Simulation summary

InGaSeTe (space group R3m, rhombohedral) was studied in DFT-HSE06, where its calculated VBM–CBM gap equals 1.18 eV.